HSE06 predicts that LiTi<sub>2</sub>C (space group No. 8) has an average DOS within approximately ±0.4 eV of the Fermi level of 0.607 states/eV per atom.
PBEsol predicts that Sc3HfNb2P6 (space group C2/m) has an average DOS within approximately ±0.4 eV of the Fermi level of 0.390 states/eV per atom.
r2SCAN-L predicts that TiNb<sub>5</sub>W<sub>2</sub>Al<sub>4</sub> (space group No. 107) has an average DOS within approximately ±0.4 eV of the Fermi level of 0.725 states/eV per atom and a ΔH<sub>mix</sub> relative to Ti<sub>3</sub>WAl<sub>2</sub> (P4/mmm) and Nb<sub>3</sub>WAl<sub>2</sub> (P4/mmm) of -2.413 meV/atom.
PBEsol+U+SOC gives Ba<sub>3</sub>CaMg<sub>2</sub> (space group No. 123) an average DOS within approximately ±0.4 eV of the Fermi level of 1.157 states/eV per atom.
r²SCAN predicts that TaVSi2P2 (space group P4mm) has an average DOS within approximately ±0.4 eV of the Fermi level of 0.223 states/eV per atom and a highest zone-center phonon frequency of the computed cell of 550.5 cm-1.
r²SCAN gives Nb<sub>2</sub>TiSnS<sub>8</sub> (space group No. 2) (+3% uniaxial strain along [001], other dimensions held) an average DOS within approximately ±0.4 eV of the Fermi level of 0.412 states/eV per atom.
r²SCAN gives RuIrO<sub>4</sub> (space group No. 65) an average DOS within approximately ±0.4 eV of the Fermi level of 0.455 states/eV per atom.
r2SCAN+rVV10 gives La<sub>2</sub>Fe<sub>2</sub>Al<sub>2</sub>C (space group No. 12) an average DOS within approximately ±0.4 eV of the Fermi level of 0.704 states/eV per atom.
HSE06 gives Nb<sub>10</sub>SnPb (space group No. 12) (-0.75% uniaxial strain along [100]) an average DOS within approximately ±0.4 eV of the Fermi level of 0.622 states/eV per atom, an E(ε) − E(0) of 0.591 meV/atom and an axial stress under uniaxial loading (tensile positive) of -1.168 GPa.
OFR2 gives VMoWS4 (space group Cm) (remark: not the ground state) an average DOS within approximately ±0.4 eV of the Fermi level of 0.422 states/eV per atom, a spin polarization near E<sub>F</sub> of 21.65 % and a largest single-site spin moment (m<sub>max</sub>) of 2.164 μ_B.
HSE06 predicts that Rh<sub>3</sub>Si<sub>2</sub> (space group No. 12) has an average DOS within approximately ±0.4 eV of the Fermi level of 0.195 states/eV per atom.
vdW-DF-C09 predicts that RuAsO<sub>4</sub> (space group No. 109) has an average DOS within approximately ±0.4 eV of the Fermi level of 0.393 states/eV per atom.
r²SCAN gives YAgGa (space group No. 187) an average DOS within approximately ±0.4 eV of the Fermi level of 0.434 states/eV per atom, a direction-averaged ω<sub>p</sub> of 3.473 eV, a bare in-plane plasma frequency ω<sub>p</sub>,ab of 3.285 eV, a Drude ħω_p (c-axis component) of 3.821 eV, a ρ<sub>0λ</sub> averaged over transport directions of 24.34 10⁻¹⁶ Ω m² and a (ρλ)_ab of 30.05 10⁻¹⁶ Ω m².
HSE06+D3(BJ) gives TiSn<sub>3</sub>S<sub>6</sub>Te<sub>2</sub> (space group No. 156) (-3% uniaxial strain along [11-20]) an average DOS within approximately ±0.4 eV of the Fermi level of 0.170 states/eV per atom, an E(ε) − E(0) of 7.263 meV/atom and an axial stress under uniaxial loading (tensile positive) of -3.581 GPa.
PBEsol predicts that Cd<sub>2</sub>SnHgS<sub>2</sub>Te<sub>2</sub> (space group No. 8) has an average DOS within approximately ±0.4 eV of the Fermi level of 0.110 states/eV per atom.
TM predicts that MoWIrCu (space group No. 22) has an average DOS within approximately ±0.4 eV of the Fermi level of 0.926 states/eV per atom.
HSE06 predicts that Pt<sub>2</sub>Pd<sub>2</sub>Cd (space group No. 71) has an average DOS within approximately ±0.4 eV of the Fermi level of 0.627 states/eV per atom.
PBEsol predicts that LaYPd<sub>2</sub> (space group No. 6) has an average DOS within approximately ±0.4 eV of the Fermi level of 0.680 states/eV per atom.
r2SCAN+rVV10 predicts that CoNi<sub>3</sub>Ga<sub>4</sub>Ge<sub>4</sub> (space group No. 121) (-1.2% uniaxial strain along [110]) has an average DOS within approximately ±0.4 eV of the Fermi level of 0.449 states/eV per atom, an E(ε) − E(0) of 1.187 meV/atom and an axial stress under uniaxial loading (tensile positive) of -2.111 GPa.
rev-vdW-DF2 gives NbMo<sub>3</sub>S<sub>8</sub> (space group No. 160) an average DOS within approximately ±0.4 eV of the Fermi level of 0.346 states/eV per atom.
rSCAN gives Ti<sub>4</sub>V<sub>4</sub>C<sub>3</sub>N (space group No. 107) an average DOS within approximately ±0.4 eV of the Fermi level of 0.639 states/eV per atom.
r2SCAN+D3(BJ) gives VGe<sub>3</sub>S<sub>8</sub> (space group No. 71) (remark: not the ground state; doubtful) an average DOS within approximately ±0.4 eV of the Fermi level of 0.303 states/eV per atom.
SCAN+rVV10 gives Pt<sub>9</sub>Al<sub>2</sub>Sn (space group No. 164) an average DOS within approximately ±0.4 eV of the Fermi level of 0.413 states/eV per atom.
optB86b-vdW predicts that LaYCo<sub>2</sub> (space group No. 38) has an average DOS within approximately ±0.4 eV of the Fermi level of 0.788 states/eV per atom, a spin polarization near E<sub>F</sub> of -1.40 % and a largest single-site spin moment (m<sub>max</sub>) of 0.769 μ_B.